Computed values

[DFT-PBE] GaBAsSb (No. 160), (11-20) surface plane, 7.6 Å thick (remark: doubtful: it includes the strain energy of another functional's geometry): surface energy γ = 0.64 J/m²
[rev-vdW-DF2] ordered Hf0.5Zr0.5S1.5Se0.5 (No. 6) (remark: doubtful: it includes the strain energy of another functional's geometry): E_f = -1.68 eV/atom
[DFT-PBEsol] cubic perovskite lithium barium fluoride, neutral missing fluorine atom, 40 atoms/cell: computed largest energy gap near the Fermi level = 5.316 eV, computed energy separation between the highest filled and lowest empty states = 0.654 eV [measured: undoped LiBaF3 (Pm-3m): band gap 9.8 eV]
[DFT (r2SCAN)] CO2 (P3121), (0001) surface, 7.7 Å film: computed direct band gap = 6.212 eV
[DFT-PBEsol] Zn3CdPt3Li (No. 115), gold on the lithium site, on 1 of 4 sublattice sites: ΔE_sub = 1.20 eV
[PBE+D3(BJ)] VLuS6 (No. 6), two-dimensional structure, 2L (remark: doubtful): vacuum work function = 4.67 eV
[DFT-PBEsol] Al4Ni (No. 12), neutral missing aluminum atom, 30-atom simulation cell, Ni-rich chemical potentials (remark: doubtful): E_form = 0.45 eV
[DFT-PBEsol] ordered Mg0.5Zn0.5O (No. 8): V/N = 11.9 Å^3/atom
[PET-OMat-S (machine-learned potential)] WZrC (No. 156), yttrium on the zirconium site, on 1 of 9 sublattice sites: ΔE_sub = 1.37 eV
[DFT-PBE] BiAsFeAlO6 (No. 146) (remark: doubtful: the cell and its end members may not have kept one structure): enthalpy of mixing ΔH_mix from the R3 end members Bi2FeAlO6 and As2FeAlO6 = 28.91 meV per atom
[DFT (r2SCAN)] Ta2Si (ditantalum silicide), (101)-oriented slab, thickness: approx. 10 Å: DOS within ~0.2 eV of EF = 0.739 states/eV per atom
[DFT-PBEsol] La2Ni2In (P4/mbm), (100) surface, 7.5 Å film: vacuum work function = 2.66 eV
[DFT-PBEsol] Ta2HfC3 (No. 164), (10-10) surface plane, 11.0 Å thick: surface energy γ = 4.08 J/m²
[AM05] MoN (P63/mmc), (11-20) surface, 7.2 Å film: DOS within ~0.2 eV of EF = 0.601 states/eV per atom
[DFT (LDA)] W2MoS6 (No. 8) (remark: doubtful: it includes the strain energy of another functional's geometry): enthalpy of mixing ΔH_mix from the R3m end members MoS2 and WS2 = -2.130 meV per atom
[PBE+D3(BJ)] NbVAs2Br2 (No. 8): V/N = 20.7 Å^3/atom
[DFT-PBE] ordered Si0.5Ge0.4Sn0.1 (No. 44), sulfur on the germanium site (next to 4 Ge), on 1 of 20 sublattice sites: computed energy separation between the highest filled and lowest empty states = 0.000 eV
[DFT-PBE] GaInS3 (No. 8): mh* (harmonic average over directions) = 1.116 mₑ
[PBE+D3(BJ)] ordered Hf0.8Zr0.2S2 (No. 12): mean interlayer d-spacing = 5.751 angstrom
[DFT-PBE] ordered Hf0.25Zr0.5Ti0.25O2 (No. 35), neutral titanium-on-zirconium antisite defect (site 1 of 2), 24-atom simulation cell, with respect to the elemental phases: E_form = 1.37 eV
[HSE06@PBE] β-AlGaO3, (100) surface plane, 11.8 Å thick: ionization energy = 8.52 eV
[DFT (LDA)] Li2TaNbN4 (C2/m): shear modulus (VRH average) = 107.1 GPa, aggregate Young's modulus Y (VRH) = 261.6 GPa, Poisson's ratio (Hill) = 0.222, longitudinal acoustic velocity (polycrystalline average) = 6.469 km/s, polycrystalline transverse sound velocity = 3.869 km/s
[SevenNet-l3i5 (machine-learned potential)] PbSbAsO6 (No. 149): B0 = 99 GPa
[PET-OMat-S+D3(BJ) (machine-learned potential)] ordered Ge0.5Si0.5O2 (No. 113), (100) surface plane, 8.7 Å thick: surface energy γ = 1.31 J/m²
[DFT (LDA)] Be2CaGe2 (No. 129), (100) surface plane, 5.9 Å thick: surface energy γ = 1.20 J/m²
[DFT (LDA)] InHf3N4 (No. 221), neutral missing hafnium atom, 32 atoms/cell: DOS within ~0.4 eV of EF = 0.194 states/eV per atom
[DFT (r2SCAN)] wurtzite InN (P63mc), (10-10) surface, 12.3 Å film: surface energy γ = 1.44 J/m²
[DFT (r2SCAN)] Ti2CN (No. 166), (10-10) surface plane, 5.2 Å thick (remark: doubtful: it includes the strain energy of another functional's geometry): surface energy γ = 3.84 J/m²
[SevenNet-l3i5 (machine-learned potential)] NaLiSe (F-43m): shear modulus (VRH average) = 12.06 GPa, aggregate Young's modulus Y (VRH) = 31.41 GPa, C11 = 49.93 GPa, C12 = 14.78 GPa, C44 = 9.33 GPa
[DFT-PBEsol] Y2ScInN4 (R3m): computed largest energy gap near the Fermi level = 0.769 eV, computed energy separation between the highest filled and lowest empty states = 0.769 eV
[vdW-DF2] Mo2W (No. 12), (010) surface plane, 4.4 Å thick (remark: doubtful: it includes the strain energy of another functional's geometry): surface energy γ = 2.50 J/m²
[PW91] MAX-phase GaMo2C, tungsten on the molybdenum site, x_W = 25%: DOS within ~0.4 eV of EF = 0.585 states/eV per atom